Calculated properties

r2SCAN ΔSCF on r2SCAN+rVV10 geometries run on adsorbate-free β-Ga2O3(010), surface Ga atom (bonded to 3 O, and to O of the adsorbate; level with the adsorbate-free surface's top heavy atom; one of 2 alike) beside reacted H2O2 (split into O2 (on Ga) and 2 × H (on O)), areal coverage of 0.73 per square nanometer (remark: its lab check passed, but had no case like this; the surface is metastable, as it has a lower form; its calibration, in a metal, may not carry over; other products may be lower) finished: core-level Ga 2p3/2 binding energy (from the vacuum level of the adsorbate-free surface, calibrated to one measured line) = 1123.41 eV